t-ZrO2 (15 GPa) was studied in GGA-PBEsol, where its B_0 equals 266 GPa. As measured, ZrO2 (ZrO2 type, 7-coordinated, P21/c) at ambient pressure has a bulk modulus of 210 GPa.

Zr4PtZn in Cmmm was studied in HSE, where its B_0 equals 127 GPa.

Ca2CuN2 in I4/mmm was studied in PET-MAD-S 1.6 (machine-learned potential), where its B_0 equals 90 GPa.

InGa3P3Sb in P3m1 was studied in PET-OMat-S (machine-learned potential), where its B_0 equals 58 GPa.

Ba2RhVO6 in Fm-3m was studied in r²SCAN, where its B_0 equals 179 GPa.

Li2LaInO4 in I-42m was studied in GAM, where its B_0 equals 68 GPa.

Within PET-OMAD-S (machine-learned potential), SrMgPt2Si2 in P-3m1 is found to have a B_0 of 93 GPa.

Within PET-OMat-S (machine-learned potential), RbVOCl4 in C2 (remark: doubtful: it relaxed to a cell whose proportions differ from the given one's by over 8%) is found to have a B_0 of 5 GPa.

Within PBE0, RbMgZnBO3Br2 in R3 is found to have a B_0 of 33 GPa.

L10 TaIr was studied in SevenNet-l3i5 (machine-learned potential), where its B_0 equals 287 GPa.

EuAg2GaGe in I4mm was studied in MACE-MPA-0 (machine-learned potential), where its B_0 equals 58 GPa.

Within GGA-PBEsol, NaLaHfSnO6 in R3 is found to have a B_0 of 148 GPa.